First-principles data

compound & theory & result \\
\hline
Si(0)→Si(2+)→O diffusion step of O (Si(001)/SiO2 interface, model A, entry 30, r(Si-Si) = 2.39 Å, θ(Si-O-Si) = 141°, ε = +3.0%) & PET-MAD (a learned potential) & reaction energy of the hop 5.09 eV; migration barrier Em 5.22 eV \\
O on Pt(111) exposed to 3 L O2 at 350 K & PET-MAD (a learned potential) & adsorption energy of the last-adsorbed oxygen atoms -1.37 eV; average O adsorption energy -1.84 eV \\
O2 on Mo(110) precovered with 3/4 ML O & the mean of r²SCAN and BEEF-vdW & ΔE‡(O2 dissociation) 0.00 eV; dissociative chemisorption energy ΔE_diss of O2 -6.74 eV \\
O on Nb–W–Nb(110) under +2% strain & PET-MAD (a learned potential) & ΔE_ads(O, θ = 1/4 ML) -5.67 eV; ΔE_ads(O, 1/4 → 1/2 ML) -5.61 eV; adsorption energy E_ads of the O added between 1/2 and 1 ML -5.07 eV; perpendicular O vibrational frequency at 1/4 ML 472 cm⁻¹ \\
W Σ19(116) grain boundary co-doped with H in interstitial position 2 and S on the roomy W site & PET-MAD (a learned potential) & GB segregation energy E_seg per defect -1.26 eV; grain-boundary free volume 0.912 Å \\
oxygen on the (111) face of palladium & BEEF-vdW (VASP) & ΔE_ads(O, θ = 1/4 ML) -1.11 eV; adsorption-induced work-function shift ΔΦ at θ = 1/4 ML 0.62 eV \\
H3SiH2Si–F bond insertion by Al(CH3) & MP2 (Psi4, basis: jun-cc-pV(Q+d)Z) & precursor complex binding energy 9.43 kJ mol⁻¹; insertion barrier relative to separated reactants 5.82 kJ mol⁻¹; reaction energy ΔE -200.70 kJ mol⁻¹ \\
O/Pd(1 ML)/Au(111) (30 L O2 dosed at 400 K) & kinetic Monte Carlo on r²SCAN (our DFT code) & O coverage 0.17 ML \\
Ga hopping along Si⁰-Si³⁺-O at a Si(110)/SiO2 interface, model A (entry 34: Si-Si 2.42 Å, Si-O-Si 143°) at -1.2% strain & PET-MAD (a learned potential) & reaction energy of the hop 1.08 eV; migration barrier Em 1.87 eV \\
molybdenum Σ11(113) boundary hosting carbon in interstitial void no. 2 & r²SCAN & GB segregation energy E_seg per defect -2.01 eV; EGB 1.06 J/m^2; grain-boundary free volume 0.404 Å; grain boundary specific resistivity 1.008 fΩ m² \\
Mo Σ3(112) GB (O_i at site 3, O_Mo at the tight site, 2× cell) & PET-MAD (a learned potential) & GB segregation energy E_seg per defect -1.00 eV; EGB -0.729 J/m^2; grain-boundary free volume 0.795 Å \\
interstitial As in the amorphous film of an a-Ti0.50Si0.50/Si contact (site 2, 3 Ti and 7 Si neighbors, wide sample 2) & r²SCAN (VASP, relaxed) & energy of segregation from the bulk -0.957 eV; ΔΦBn 0.0362 eV; dopant-induced volume change ΔV 3.92 Å^3 \\
indium dopant replacing silicon at film site 2, next to 4 Ti and 4 Si atoms, in sample 3 of an amorphous Ti0.50Si0.50 contact to silicon & PET-MAD (a learned potential, unrelaxed) & energy of segregation from the bulk -0.236 eV \\
Σ5(210) grain boundary in Cu with S in hole 1 and its roomy atom taken out and its tight atom taken out & PET-MAD (a learned potential) & GB segregation energy E_seg per defect -1.13 eV; grain-boundary free volume 1.75 Å \\
P-on-Si substitution with 1 Ti, 2 Ge and 2 Si neighbours at the a-Ti0.50(Si,Ge)0.50-on-Si0.5Ge0.5 contact (layer 1, site 1, sample 9) & r²SCAN (our DFT code, on VASP's structure) & energy of segregation from the bulk -0.632 eV; ΔΦBn -0.00635 eV \\
oxygen on a monolayer of Re on Mo(110) at +4% strain & PET-MAD (a learned potential) & ΔE_ads(O, θ = 1/4 ML) -4.49 eV; ΔE_ads(O, 1/4 → 1/2 ML) -4.10 eV; adsorption energy E_ads of the O added between 1/2 and 1 ML -3.61 eV; perpendicular O vibrational frequency at 1/4 ML 413 cm⁻¹ \\
oxygen adsorbed on a single atomic layer of platinum on silver (111) subjected to +3% strain & r²SCAN (our DFT code) & ΔE_ads(O, θ = 1/4 ML) -2.11 eV; ΔE_ads(O, 1/4 → 1/2 ML) -1.33 eV; adsorption energy E_ads of the O added between 1/2 and 1 ML 0.483 eV; adsorption-induced work-function shift ΔΦ at θ = 1/4 ML -0.08 eV \\
nitrogen jump along Si(II)–Si(II)–CH2, with CH2 in place of oxygen, at the interface between Si(110) and SiO2 at a strain of +4.4% (model A, entry 69, Si–Si bond length 2.34 Å, Si–O–Si bond angle 151°) & PET-MAD (a learned potential) & reaction energy of the hop 3.06 eV; migration barrier Em 3.11 eV \\
As-on-Si substitution with 2 Ti, 2 Ge and 2 Si neighbours at the a-Ti0.33(Si,Ge)0.67-on-Si0.5Ge0.5 contact (layer 1, site 3, sample 4) & PET-MAD (a learned potential, unrelaxed) & energy of segregation from the bulk 0.0747 eV \\
a Σ3(112) grain boundary in W with S in hole 1 and O for its roomy atom, in a 2-fold cell & PET-MAD (a learned potential) & GB segregation energy E_seg per defect -1.60 eV; grain-boundary free volume 1.08 Å \\
S-doped Ir Σ9(221) grain boundary (interstitial positions 1 and 2 both occupied) & r²SCAN (VASP, on a learned potential's structure, coarse mesh) & GB segregation energy E_seg per defect -2.21 eV \\
Sn for Ge in plane 4 (site 3, with 2 Ge and 2 Si as neighbours) at a contact of amorphous Ti0.33(Si,Ge)0.67 on Si0.5Ge0.5, sample 3 & PET-MAD (a learned potential, unrelaxed) & energy of segregation from the bulk -0.232 eV \\
P-doped Cu Σ5(310) GB (interstitial site 1) & PET-MAD (a learned potential) & GB segregation energy E_seg per defect -0.636 eV; grain-boundary free volume 0.800 Å \\
Si migration along Si³⁺–O–Ge (Ge substituting for Si⁴⁺) at the Si(110)/SiO2 interface under -0.1% strain (model A, crossing 1, Si–O–Si angle 125°) & r²SCAN (VASP, relaxed) & energy of formation relative to the atom in the silicon crystal 3.37 eV; reaction energy of the hop -1.28 eV \\
Si⁰–Si²⁺–O diffusion pathway for thallium at the interface between (001) silicon and SiO2 (model A, entry 34: Si–Si = 2.38 Å, Si–O–Si = 142°) & PET-MAD (a learned potential) & reaction energy of the hop -2.62 eV; migration barrier Em 0.205 eV \\
a Σ9(114) grain boundary in Cu with C in hole 1 and S for its roomy atom and its tight atom taken out & PET-MAD (a learned potential) & GB segregation energy E_seg per defect -0.298 eV; EGB 0.858 J/m^2; grain-boundary free volume 1.07 Å \\
selenium dopant replacing silicon at film site 10, next to 7 Ti and 2 Si atoms, in sample 8 of an amorphous Ti0.50Si0.50 contact to silicon & a tunnelling model on r²SCAN (VASP, relaxed) & log10(ρc [Ω·cm²]) -9.19 \\
Ge hopping along Si⁴⁺-O-Si⁴⁺ in amorphous SiO2, model G (across 27: Si-O-Si 131°) at +8.0% strain & PET-MAD (a learned potential) & reaction energy of the hop 0.0549 eV; migration barrier Em 0.871 eV \\
second configuration of the (11-23) grain boundary in ruthenium & r²SCAN & EGB 2.07 J/m^2; grain-boundary free volume 0.342 Å; grain boundary specific resistivity 0.7162 fΩ m² \\
HF + H2FSi-OCH3 reaction & OrbMol (a learned potential, on PBE0 structures) & reaction barrier 0.411 eV; ΔE -0.311 eV \\
B substituting for Si in plane 4 (site 1, 4 Si neighbors) at the a-Ti0.50Si0.50/Si interface, sample 1 & a tunnelling model on r²SCAN (VASP, relaxed) & log10(ρc [Ω·cm²]) -9.21 \\
F-decorated (10-14) grain boundary of Ru (interstitial site no. 1) & PET-MAD (a learned potential) & GB segregation energy E_seg per defect -2.70 eV; EGB -0.00919 J/m^2; grain-boundary free volume 0.542 Å \\